{"formula": "cubic perovskite lanthanum ferrite", "case": "under 2 GPa pressure", "xc": "revPBE", "calculated electronic band gap [eV]": 0.00}
{"formula": "FeMnTe2", "sg": "P-3m1, No. 164", "case": "under biaxial strain of +0.5% in the (0001) plane", "xc": "r2SCAN+rVV10", "magnetic moment [μB per atom]": 1.26}
{"formula": "ThSbTe", "sg": "P4/nmm, No. 129", "xc": "r2SCAN", "heat of formation [eV per atom]": -1.22}
{"formula": "TmMnAl3", "sg": "Pnma", "xc": "PBE", "heat of formation [eV per atom]": -0.32}
{"formula": "AlB2-type vanadium diboride", "sg": "P6/mmm, No. 191", "xc": "r2SCAN", "lowest optical phonon frequency at Γ (imaginary shown as negative) [1/cm]": 478.2}
{"formula": "wurtzite zinc sulphide", "sg": "P63mc, No. 186", "xc": "HSE06@PBE", "calculated direct band gap [eV]": 3.466, "observed": "band gap 3.91 eV (2H, 2 K, gap at Gamma)"}
{"formula": "Ge2SbScSe5", "case": "2D slab, biaxial in-plane strain ε = +1%", "xc": "HSE06", "calculated direct band gap [eV]": 0.949}
{"formula": "Si2GeSn", "sg": "P3m1, No. 156", "case": "uniaxial strain ε = -2.25% along [1-100]", "xc": "PBEsol", "lowest optical phonon frequency at Γ (imaginary shown as negative) [1/cm]": 56.86}
{"formula": "GePbCSn", "sg": "P3m1, No. 156", "xc": "rev-vdW-DF2", "atomic volume [Å³/atom]": 23.1}
{"formula": "AlGa5N5Sb", "sg": "Cm, No. 8", "xc": "SevenNet-l3i5 (machine-learned potential)", "heat of formation [eV per atom]": -0.24}
{"formula": "Al3PAs2", "sg": "P3m1, No. 156", "xc": "HSE06+D3(BJ)", "calculated electronic band gap [eV]": 2.08}
{"formula": "NaLi3H8N4", "sg": "C2", "case": "at 3 GPa", "xc": "PBEsol", "longest N bond length in the first coordination shell [angstrom]": 1.032, "volume strain εV [%]": -11.56}
{"formula": "SnGe4Si", "sg": "Imm2, No. 44", "case": "under biaxial strain of -2% in the (001) plane", "xc": "GFN1-xTB (tight binding)", "atomic volume [Å³/atom]": 24.7}
{"formula": "Ti2CaSrO6", "sg": "Imm2, No. 44", "case": "at the lattice parameters of SrCaZr2O6", "xc": "TASK", "calculated direct band gap [eV]": 3.249}
{"formula": "PtSn2TiSe8", "sg": "C2/m, No. 12", "xc": "r2SCAN", "remark": "doubtful: the gap is so narrow that the bands may be inverted", "mh* (harmonic average over directions) [m0]": 0.534}
{"formula": "θ-TaN", "sg": "P-6m2", "case": "+1% biaxial strain in the (0001) plane, other dimensions held", "xc": "PBE", "near-Fermi-level density of states (DOS, window half-width ≈ 0.2 eV) [states/eV per atom]": 0.035, "total energy per atom referenced to zero strain [meV/atom]": 5.076, "mean in-plane stress (negative in compression) [GPa]": 7.973}
{"formula": "Ga4TeSe3", "sg": "P3m1, No. 156", "case": "under biaxial strain of -1% in the (0001) plane", "xc": "PBE+D3(BJ)", "remark": "without LO-TO splitting", "highest phonon wavenumber at q = 0 (without LO–TO splitting) [1/cm]": 300}
{"formula": "Fe3Co2Ni", "sg": "P-3m1", "xc": "r2SCAN", "atomic volume [Å³/atom]": 11.4}
{"formula": "Li2MnO2", "sg": "P-3m1", "case": "+0.5% uniaxial strain along [0001]", "xc": "rigid-ion Morse (force field)", "remark": "without LO-TO splitting", "highest phonon wavenumber at q = 0 (without LO–TO splitting) [1/cm]": 629}
{"formula": "hafnium silicate (HfSiO4)", "sg": "F-43m, No. 216", "case": "under biaxial strain of +2% in the (111) plane", "xc": "PBEsol", "calculated direct band gap [eV]": 4.979}
{"formula": "ScInSi2O7", "sg": "C2, No. 5", "xc": "PBE", "VRH shear modulus G [GPa]": 65.19, "VRH Young's modulus [GPa]": 171.3, "polycrystalline Poisson's ratio ν (Hill average)": 0.314, "speed of sound (longitudinal, polycrystalline) [km s⁻¹]": 7.664, "speed of sound (shear waves, polycrystal) [km s⁻¹]": 3.993}
{"formula": "Pb3Sn3Si2", "sg": "P3m1, No. 156", "xc": "PET-OMAD-S (machine-learned potential)", "elastic constant C44 [GPa]": 12.78}
{"formula": "Hg8SeS4Te3", "sg": "Cmm2, No. 35", "xc": "PBEsol", "heat of formation [eV per atom]": 0.13}
{"formula": "WS2", "sg": "P63/mmc", "case": "+1.5% biaxial strain in the (0001) plane", "xc": "LDA", "calculated electronic band gap [eV]": 0.81, "observed": "unstrained WS2 (2H, P63/mmc): band gap 1.4 eV (bulk, indirect)"}